DFT results

With PBEsol+DMFT at 600 K with a fixed double counting, paramagnetic, we obtain for orthorhombic La2NiSn6 (Amm2) a DMFT gap in the paramagnetic phase of 0.0 eV, an effective mass enhancement from dynamical mean-field theory of 1.05, a Sommerfeld coefficient γ per formula unit from DMFT of 7.5 mJ/(mol K²), a max. local √⟨m_z²⟩ (DMFT) of 0.95 Bohr magnetons and a largest long-lived local moment along one axis in paramagnetic DMFT of 0.04 Bohr magnetons. With r²SCAN, we obtain for monoclinic Fe4Sb4Ti3V (Pm) a density of 7.26 g/cm3, a signed distance to the hull of all other phases (positive above) of 152 meV per atom, an E_coh per atom of 4.15 eV per atom and a Fermi-level density of states of 0.53 per eV per atom. With r²SCAN+rVV10, we obtain for monoclinic CrNbO7Y (P2_1/c) a density of 3.90 g/cm3, a signed distance to the hull of all other phases (positive above) of 32 meV per atom and an E_coh per atom of 6.26 eV per atom. With r²SCAN, we obtain for CrAgGe2 (Pmm2) an enthalpy of formation of 0.05 eV per atom. Calculations on Co3Ni3Cu (Pmma) with r²SCAN yield an atomic volume of 10.8 A^3/atom. With r²SCAN+rVV10, we obtain for Sc15Si20Bi6 (P-62m) (no spin) a calculated band gap E_g of 0.00 eV. With r²SCAN+rVV10, we obtain for monoclinic HfO7RuTa (P2_1/c) a density of 8.11 g/cm3, a signed distance to the hull of all other phases (positive above) of 84 meV per atom and an E_coh per atom of 6.71 eV per atom. Calculations on trigonal CaN14Si10 (P3m1) with HSE yield a calculated band gap E_g of 1.64 eV. With r²SCAN+rVV10, we obtain for WSbO5 (Cc) a calculated lowest direct bandgap of 1.87 eV. With r²SCAN+rVV10, we obtain for orthorhombic CdHgSe2 (Pna2_1) an atomic volume of 28.7 A^3/atom. With r²SCAN+rVV10, we obtain for orthorhombic AlB2O6Y (Ibam) a bulk modulus B_0 of 134 GPa. Calculations on monoclinic BiCoGaO6 (P2_1) with r²SCAN+U+rVV10 yield an enthalpy of formation of -1.26 eV per atom. Calculations on orthorhombic Ca4NiO5 (Pmn2_1) with r²SCAN+U yield a magnetic moment per atom of 0.00 μ_B/atom. With GGA-PBEsol, we obtain for hexagonal B3MnRe6 (P6_3mc) an enthalpy of formation of -0.28 eV per atom. With HSE06+D3, we obtain for triclinic As2Se3V3 (P1) a max. atomic moment of 2.34 Bohr magnetons, a magnetic polarization J of 0.00 T and an energetic preference for ferromagnetism over the lowest-lying alternative ordering of -99 meV per magnetic atom. With r²SCAN, we obtain for tetragonal Cr7Ge (P4/nmm) a magnetic moment per atom of 0.25 μ_B/atom. With r²SCAN+U, we obtain for monoclinic FeLiMnO3 (Cm) a max. atomic moment of 3.93 Bohr magnetons, a magnetic polarization J of 0.00 T and an energetic preference for ferromagnetism over the lowest-lying alternative ordering of -215.6 meV per magnetic atom. With r²SCAN, we obtain for tetragonal As6Ba3Fe4Pd2 (I4/mmm) a rigidity modulus of 30 GPa and a tensile modulus of 78 GPa. With r²SCAN+rVV10, we obtain for orthorhombic CuRb2S2 (Immm) an enthalpy of formation of -0.91 eV per atom. Calculations on monoclinic Ba2F7Mn (P2_1) with r²SCAN+U yield an atomic volume of 16.0 A^3/atom. With r²SCAN+U, we obtain for monoclinic CsCuF6Mg (Cm) a magnetic moment per atom of 0.00 μ_B/atom. With r²SCAN, we obtain for tetragonal Al8CuFe4 (I4/mmm) (spin-unpolarized) an enthalpy of formation of -0.24 eV per atom. With r²SCAN, we obtain for KCuTe (P63/mmc) a magnetic moment per atom of 0.00 μ_B/atom. With r²SCAN, we obtain for Sr2Gd2O5 (Pbam) a signed distance to the hull of all other phases (positive above) of 35 meV per atom.